Simulation summary

Zr2N(001) [I41/amd, tetragonal], slab: large | the study of adsorption in BEEF-vdW (on RPBE's structures) | spread of the adsorption energy of H over BEEF-vdW's ensemble 0.08 eV
MoSiB(010) [Cmcm, orthorhombic], slab: large | the study of adsorption in BEEF-vdW (on RPBE's structures) | spread of the adsorption energy of H over BEEF-vdW's ensemble 0.08 eV
Zr3ON(0001) [R-3, rhombohedral] | the study of adsorption in BEEF-vdW (on RPBE's structures) | spread of the adsorption energy of H over BEEF-vdW's ensemble 0.10 eV
Ta6Ga5 [P63/mmc], (10-11) surface | the study of adsorption in BEEF-vdW (on RPBE's structures) | spread of the adsorption energy of H over BEEF-vdW's ensemble 0.07 eV
Ti8CO4 [P-4m2], (100) surface | the study of adsorption in BEEF-vdW (on RPBE's structures) | spread of the adsorption energy of H over BEEF-vdW's ensemble 0.12 eV
NbPt8 [I4/mmm], (110) surface | the study of adsorption in BEEF-vdW (on RPBE's structures) | spread of the adsorption energy of H over BEEF-vdW's ensemble 0.08 eV | spread of the adsorption energy of S over BEEF-vdW's ensemble 0.21 eV | spread of the adsorption energy of H less that of S over BEEF-vdW's ensemble 0.19 eV
Pt2LuGe(201) [Pnma, orthorhombic], slab: large | the study of adsorption in BEEF-vdW (on RPBE's structures) | spread of the adsorption energy of H over BEEF-vdW's ensemble 0.15 eV | spread of the adsorption energy of OOH over BEEF-vdW's ensemble 0.38 eV | spread of the adsorption energy of H less that of OOH over BEEF-vdW's ensemble 0.47 eV
AuCu2Th2(201) [P4/mbm, tetragonal] | the study of adsorption in BEEF-vdW (on RPBE's structures) | spread of the adsorption energy of H over BEEF-vdW's ensemble 0.07 eV | spread of the adsorption energy of CO over BEEF-vdW's ensemble 0.28 eV | spread of the adsorption energy of H less that of CO over BEEF-vdW's ensemble 0.25 eV